Calculated properties

cubic LiNbOsSn (F4̄3m) by PBEsol → bulk modulus 181 GPa
tetragonal Ag₂MnGeS₄ (I4̄) by r2SCAN → lattice constant a 5.734 Å, lattice constant c 10.74 Å, density 4.436 g/cm³, mean distance to the nearest neighbour 2.336 Å
orthorhombic Ra₂SrSe₃ (Immm) by PBEsol → mean electronic relative permittivity 5.389, long-wavelength refractive index (mean over directions) 2.321
orthorhombic ScSn₂ (Cmcm) by r2SCAN → volume 23.6 Å³ per atom
half-Heusler LiZnAs (F-43m) by PBEsol → shear modulus (Hill average) 44.04 GPa, Young's modulus (Hill average) 106.3 GPa, elastic constant C11 110.2 GPa, elastic constant C12 35.65 GPa, elastic constant C44 49.23 GPa
monoclinic SrW₂O₆ (C2/m) by HISS+SOC → lowest optical phonon at the zone centre (negative if imaginary) 114.3 cm⁻¹
rhombohedral Ti₃Se (R3̄c) by HSE06 → volume 18.3 Å³ per atom
rhombohedral MgGa₂SnO₆ (R3) by HSE06 → theoretical band gap 4.31 eV